compound & functional & remark & result \\
\hline
NbN(100) [Fm-3m]/FePt(001) [P4/mmm] & r2SCAN+rVV10 & - & work per unit area to separate the interface into two free surfaces 2.86 J/m²; d_min (film–substrate) 2.48 Å; contact potential difference V_CPD -1.99 eV \\
Ag3PO4(110) [P-43n]/ZrO2(110) [Fm-3m] & r2SCAN+rVV10 & - & work per unit area to separate the interface into two free surfaces 1.65 J/m²; d_min (film–substrate) 2.14 Å; dipole potential step across the interface 1.08 eV \\
CaIr2P2(10-10) [P3221]/HfS2(0001) [P-3m1] & r2SCAN+rVV10 & - & work per unit area to separate the interface into two free surfaces 1.02 J/m²; d_min (film–substrate) 2.47 Å; dipole potential step across the interface -1.64 eV \\
BaMg2P2(0001) [P-3m1]/BaSe3(101) [P-421m] & r2SCAN+rVV10 & - & work per unit area to separate the interface into two free surfaces 0.775 J/m²; d_min (film–substrate) 2.32 Å; dipole potential step across the interface -0.0123 eV \\
Cmcm ZrSi2(021) on P6422 TaSi2(0001) & r2SCAN+rVV10 & - & work per unit area to separate the interface into two free surfaces 2.97 J/m²; d_min (film–substrate) 2.37 Å; contact potential difference V_CPD 0.647 eV \\
Nb(110) [Im-3m]/Nb2Se3(10-1) [P21/m], lattice match 2 & r2SCAN+rVV10 & - & work per unit area to separate the interface into two free surfaces 2.13 J/m²; d_min (film–substrate) 2.54 Å; contact potential difference V_CPD -0.149 eV \\
Sb(0001) on LiYF4(112) (scheelite structure) & r2SCAN+rVV10 & this method failed a lab check: a work of adhesion's change between two substrates & reversible work per unit area to separate the interface into two free surfaces 0.220 J/m²; Wad (capped at 2γ_metal) 0.221 J/m²; equilibrium wetting angle θeq 105 deg \\
Pr2O2S(01-11) [P-3m1]/Si(100) [Fd-3m], lattice match 3 & r2SCAN+rVV10 & - & work per unit area to separate the interface into two free surfaces 1.09 J/m²; d_min (film–substrate) 1.71 Å; dipole potential step across the interface -1.61 eV \\
Ir3Si4(100) [Pnma]/ZrO2(001) [P42/nmc] & r2SCAN+rVV10 & this method failed a lab check: work of separation & work per unit area to separate the interface into two free surfaces 1.74 J/m² \\
SrZrO3(010) [Pnma]/TiCoSb(100) [F-43m], lattice match 2 & r2SCAN+rVV10 & - & work per unit area to separate the interface into two free surfaces 1.67 J/m²; d_min (film–substrate) 1.84 Å; dipole potential step across the interface -0.0766 eV \\
R-3m Bi2Se3(0001) on P2/c ScTaO4(010) & r2SCAN+rVV10 & - & work per unit area to separate the interface into two free surfaces 0.344 J/m²; d_min (film–substrate) 2.98 Å; dipole potential step across the interface -0.173 eV \\
Nb2Se(001) [C2/m]/Ru(10-10) [P63/mmc] & r2SCAN+rVV10 & - & work per unit area to separate the interface into two free surfaces 2.91 J/m²; d_min (film–substrate) 2.40 Å; contact potential difference V_CPD -1.27 eV \\
Fm-3m TiN(100) on Fd-3m Si(110), fit 3 & r2SCAN+rVV10 & this method failed a lab check: work of separation & work per unit area to separate the interface into two free surfaces 1.36 J/m² \\
I4/mmm NbPd3(101) on I4/mcm Hf2Si(211) & r2SCAN+rVV10 & - & work per unit area to separate the interface into two free surfaces 4.26 J/m²; d_min (film–substrate) 2.37 Å; contact potential difference V_CPD 0.355 eV \\
Co2Si(101) [Pnma]/LaMg2(110) [Fd-3m] & r2SCAN+rVV10 & - & work per unit area to separate the interface into two free surfaces 3.24 J/m²; d_min (film–substrate) 2.24 Å; contact potential difference V_CPD 1.75 eV \\
ZrSiS(001) [P4/nmm]/Au(100) [Fm-3m], lattice match 3 & r2SCAN+rVV10 & - & work per unit area to separate the interface into two free surfaces 1.05 J/m²; d_min (film–substrate) 2.42 Å; contact potential difference V_CPD -0.255 eV \\
Cmcm ZrSi2(021) on Pnnm CrB4(100) & r2SCAN+rVV10 & - & work per unit area to separate the interface into two free surfaces 3.70 J/m²; d_min (film–substrate) 2.13 Å; contact potential difference V_CPD 1.13 eV \\
ZrSi(001) [Cmcm]/BaCu2O2(100) [I41/amd], lattice match 2 & r2SCAN+rVV10 & this method failed a lab check: work of separation & work per unit area to separate the interface into two free surfaces 1.65 J/m² \\
Mg2NF(101) [I41/amd]/AlGa3N4(010) [Cm] [wurtzite (11-20)] & r2SCAN+rVV10 & - & work per unit area to separate the interface into two free surfaces 1.55 J/m²; d_min (film–substrate) 1.73 Å; dipole potential step across the interface -1.73 eV \\
ZrMo2(111) [Fd-3m]/ZrTe2(0001) [P-3m1] & r2SCAN+rVV10 & - & work per unit area to separate the interface into two free surfaces 2.00 J/m²; d_min (film–substrate) 2.65 Å; contact potential difference V_CPD -1.41 eV \\
NiS(02-21) [R3m]/YSi2(001) [I41/amd], lattice match 4 & r2SCAN+rVV10 & - & work per unit area to separate the interface into two free surfaces 1.75 J/m²; d_min (film–substrate) 2.21 Å; contact potential difference V_CPD 0.848 eV \\
P42/mnm MoO2(100) on I4/mmm NbGa3(112) & r2SCAN+rVV10 & - & work per unit area to separate the interface into two free surfaces 1.37 J/m²; d_min (film–substrate) 1.97 Å; contact potential difference V_CPD 1.98 eV \\
Co(110) [Fm-3m]/MnIr(110) [P4/mmm] & r2SCAN+rVV10 & - & work per unit area to separate the interface into two free surfaces 4.11 J/m²; d_min (film–substrate) 2.26 Å; contact potential difference V_CPD -0.391 eV \\
LiTl(100) [Pm-3m]/CoPt(001) [P4/mmm] & r2SCAN+rVV10 & - & work per unit area to separate the interface into two free surfaces 2.67 J/m²; d_min (film–substrate) 2.47 Å; contact potential difference V_CPD -2.25 eV \\
Pm-3m MgAg(110) on F-43m SiGe(110) & r2SCAN+rVV10 & this method failed a lab check: work of separation & work per unit area to separate the interface into two free surfaces 2.00 J/m² \\
P63/mmc Re(0001) on P212121 BaGeO3(001) & r2SCAN+rVV10 & this method failed a lab check: work of separation & work per unit area to separate the interface into two free surfaces 0.973 J/m² \\
Ca2Ta2O7(100) [Fd-3m]/BiVO4(010) [C2/c] & r2SCAN+rVV10 & - & work per unit area to separate the interface into two free surfaces 1.36 J/m²; d_min (film–substrate) 2.04 Å; dipole potential step across the interface -0.230 eV \\
ZrSi(010) [Cmcm]/Bi(01-12) [R-3m], lattice match 4 & r2SCAN+rVV10 & - & work per unit area to separate the interface into two free surfaces 0.930 J/m²; d_min (film–substrate) 2.76 Å; contact potential difference V_CPD 0.483 eV \\
Ta2C(01-11) [P-3m1]/Cr2AlC(0001) [P63/mmc] & r2SCAN+rVV10 & - & work per unit area to separate the interface into two free surfaces 5.00 J/m²; d_min (film–substrate) 2.17 Å; contact potential difference V_CPD -0.155 eV \\
AlInP2(001) [P-4m2] [zincblende (100)]/GaAs(100) [F-43m], lattice match 2 & r2SCAN+rVV10 & - & work per unit area to separate the interface into two free surfaces 2.37 J/m²; d_min (film–substrate) 2.37 Å; dipole potential step across the interface -0.331 eV \\
Nb5Si3(110) [I4/mcm]/Cu2GeTe3(010) [Imm2] & r2SCAN+rVV10 & - & work per unit area to separate the interface into two free surfaces 2.56 J/m²; d_min (film–substrate) 2.29 Å; contact potential difference V_CPD -0.635 eV \\
F-43m ZnSe(110) on I4mm Pb2ZrTiO6(110) [perovskite (100)], fit 2 & r2SCAN+rVV10 & - & work per unit area to separate the interface into two free surfaces 0.643 J/m²; d_min (film–substrate) 1.94 Å; dipole potential step across the interface 1.13 eV \\